First-principles data

Crystal	Symmetry	System	Method	Formation energy of a neutral As vacancy including the random phase approximation correction [eV]
Si₃As	P-3m1, No. 164	neutral arsenic vacancy (V_As)	r2SCAN+rVV10 with the RPA's correction	3.36